A (010)-oriented surface of Nb3Rh11Cu4 (space group Cmmm) was studied in RPBE (remark: on (010), next to Cu), where its barrier to splitting gaseous CO2 in RPBE equals 1.55 eV, its transition-state energy for splitting CO2 in RPBE equals 1.55 eV and its energy of CO2's fragments side by side in RPBE equals 1.05 eV.

Within RPBE, a (110)-oriented surface of Er2Pt9Ga3 (space group Cmcm) (remark: on (110), nearest to Ga and Pt) is found to have a barrier to splitting gaseous CO2 in RPBE of 0.78 eV, a barrier to splitting adsorbed CO2 in RPBE of 1.08 eV, a transition-state energy for splitting CO2 in RPBE of 0.78 eV and an energy of CO2's fragments side by side in RPBE of 0.12 eV.

Within RPBE, a (112)-oriented surface of SmRh2Ge2 (space group I4/mmm) (remark: on (112), nearest to Ge and Rh) is found to have a barrier to splitting gaseous CO2 in RPBE of 0.46 eV, a barrier to splitting adsorbed CO2 in RPBE of 1.12 eV, a transition-state energy for splitting CO2 in RPBE of 0.46 eV and an energy of CO2's fragments side by side in RPBE of -0.52 eV.

A (100)-oriented surface of GaTi4Se4S4 (space group F-43m) was studied in RPBE (remark: on (100), nearest to Ti), where its barrier to splitting gaseous CO2 in RPBE equals 1.32 eV, its energy of CO2's fragments side by side in RPBE equals 0.52 eV and its transition-state energy for splitting CO2 in RPBE equals 1.32 eV.

Within RPBE, a (11-20)-oriented surface of Mg2Ag7Ga3 (space group P-3m1) (remark: on (11−20), nearest to Ag and Ga) is found to have a barrier to splitting gaseous CO2 in RPBE of 1.27 eV, a transition-state energy for splitting CO2 in RPBE of 1.27 eV and an energy of CO2's fragments side by side in RPBE of 0.90 eV.

Within RPBE, a (110)-oriented surface of chalcopyrite MgGeSb2 (remark: on (110), nearest to Mg) is found to have a barrier to splitting gaseous CO2 in RPBE of 1.29 eV.

Within RPBE, a (001)-oriented surface of ScPt5Si (space group P4/mmm) (remark: on (001), nearest to Pt and Si) is found to have a barrier to splitting gaseous CO2 in RPBE of 0.68 eV, a transition-state energy for splitting CO2 in RPBE of 0.68 eV and an energy of CO2's fragments side by side in RPBE of 0.16 eV.

The (0001) surface of CuZnTi4N3 (space group P3m1) was studied in RPBE (remark: on the Zn side of (0001), next to Zn), where its barrier to splitting gaseous CO2 in RPBE equals 0.97 eV and its transition-state energy for splitting CO2 in RPBE equals 0.97 eV.

The (110) surface of NiRh2 (space group Immm) was studied in RPBE (remark: on (110), nearest to Ni and Rh), where its barrier to splitting gaseous CO2 in RPBE equals 1 eV, its energy of CO2's fragments side by side in RPBE equals -0.31 eV and its transition-state energy for splitting CO2 in RPBE equals 1.00 eV.